Calculated properties

ωB97M-V//ωB97X-D3(BJ) gives the gas-phase dissociation SeMePh⁺ → SeMe + Ph⁺ (remark: not checked against measurements) a dissociation energy at 0 K of 3.49 eV. ωB97M-V//ωB97X-D3(BJ) gives the gas-phase dissociation Fe(CO)4(PMe3)⁺ → Fe(CO)4⁺ + PMe3 (remark: not checked against measurements; far from the other functionals; the double hybrid and the other functionals disagree; a ground state's spin is unsure) a dissociation energy at 0 K of 2.33 eV. ωB97M-V//ωB97X-D3(BJ) predicts that the gas-phase dissociation TaCl3(OiPr)2⁻ → TaCl3(OiPr)⁻ + OiPr (remark: not checked against measurements; spin-contaminated) has a dissociation energy at 0 K of 4.35 eV. ωB97M-V//ωB97X-D3(BJ) gives the gas-phase dissociation Ge(OH)(iPr-amd)⁻ (rearranged) → Ge(OH)⁻ + iPr-amd (iPr-amd: N,N'-diisopropylacetamidinato) (remark: not checked against measurements; the ion is at best metastable; a dipole-bound anion wouldn't show in this basis) a dissociation energy at 0 K of 3.14 eV.